Computed values

PBE gives Si2CGe (space group Pmn21) a density of states within about 0.2 eV of the Fermi level of 0.132 states/eV per atom.
PBEsol predicts that the (10-10) Re2Hf surface (space group P63/mmc) (13.6-Å-thick slab) has a surface energy of 3.08 J/m².
PBE+D3(BJ) gives ZrHf3S4Se4 (space group Pm) a mean spacing of the layers of 5.949 Å.
PBEsol predicts that In incorporated on the Cr sublattice in CrMo2NbN4 (space group P-6m2) (1 in every 4 substituted) has a lattice constant a of 2.854 Å, a lattice constant c of 11.15 Å, a mean distance from the doped site to its 6 nearest neighbours of 2.218 Å and a change in volume per atom of 3.344 %.
LDA predicts that a sheet of Ga2SeS (space group P-3m1) (4 layers) has an ionization potential of 5.78 eV.
PBEsol gives Sc3B5As4P4 (space group Pm) an energy of formation of -0.34 eV per atom.
RPBE gives the (11-20) BiInAg2Li4 surface (space group R3m) (7.0-Å-thick slab) a density of states within about 0.2 eV of the Fermi level of 0.281 states/eV per atom.
PBEsol gives a neutral Sb-on-As antisite in ordered AlAs0.5Sb0.5 (space group P-4m2) (32-atom cell, μi = μi(pure element)) a defect formation energy of 0.57 eV.
Experiment gives MgO (Fm-3m) a bulk modulus of 162 GPa (300 K). PET-MAD-S 1.6 (machine-learned potential) gives B1 MgO a bulk modulus of 163 GPa.
LAK predicts that Bi substituting for Si (next to 1 Si and 3 Sn) in Si3CSn2 (space group P3m1) (1 in 12) has a density of states within about 0.4 eV of the Fermi level of 0.169 states/eV per atom.
PBE+D3(BJ) predicts that the (11-20) AlIn2SbAs2 surface (space group P3m1) (4.4-Å-thick slab) has an electron affinity of 3.66 eV.
SevenNet-l3i5+D3(BJ) (machine-learned potential) predicts that Sn3ZrS8 (space group C2/m) has a shear modulus (Hill average) of 20.95 GPa, a Young's modulus (Hill average) of 53.39 GPa and a Poisson's ratio (Hill average) of 0.274.
PBEsol predicts that neutral interstitial Sn in ordered Sn0.25Si0.75 (space group Pmma) (32 atoms/cell) has a density of states within about 0.4 eV of the Fermi level of 0.216 states/eV per atom.
PBEsol predicts that the (001) surface of Zr3CN2 (space group I4/mmm) (20.8 Å film) has a mean distance to the nearest neighbour of 2.262 Å, a distance between the film's outermost nuclei of 18.46 Å and a shortest distance between two atoms of 2.164 Å.
rev-vdW-DF2 gives a nanosheet of Hf2SSe2Te (space group Pm) (1 monolayer) (remark: doubtful) a density of states within about 0.2 eV of the Fermi level of 0.090 states/eV per atom.
rev-vdW-DF2 gives RhLaGe3 (space group I4mm) a density of states within about 0.4 eV of the Fermi level of 0.347 states/eV per atom.